Calculations on Ir₁₂FeCr₃ (P4/mmm, #123) with DFT-r2SCAN yield a magnetization M of 0.03 μ_B/atom.
With DFT-r2SCAN, we obtain for ZrTi2CuN (P4/mmm) a magnetization M of 0.00 μ_B/atom.
With r2SCAN+U, we obtain for SrGeMoO₅ (C2/c, #15) a magnetization M of 0.00 μ_B/atom.
Calculations on CoSrAs₂ (P4/nmm, #129) with DFT-r2SCAN yield a magnetization M of 0.00 μ_B/atom.
With r2SCAN+U, we obtain for RuCo₂Ba₃O₉ (Cm, #8) a magnetization M of 0.00 μ_B/atom.
With r2SCAN+rVV10, we obtain for Cs2CeYSe4 (P-3m1) a magnetization M of 0.12 μ_B/atom.
Calculations on Eu₂SbH (P4/nmm, #129) with DFT-r2SCAN yield a magnetization M of 3.50 μ_B/atom.
Calculations on Al₂Au₄Gd₃ (C2/m, #12) with DFT-r2SCAN yield a magnetization M of 0.00 μ_B/atom.
With r2SCAN+rVV10, we obtain for Rb3AgU2Se6 (C2/m) a magnetization M of 0.33 μ_B/atom.
With DFT-r2SCAN, we obtain for Ca7Ga3N2 (Cmmm) a magnetization M of 0.00 μ_B/atom.
Calculations on RhRuEuGe₂ (I4̄m2, #119) with DFT-r2SCAN yield a magnetization M of 1.37 μ_B/atom.
Calculations on Ag3FeF7 (Cm) with r2SCAN+U yield a magnetization M of 0.36 μ_B/atom.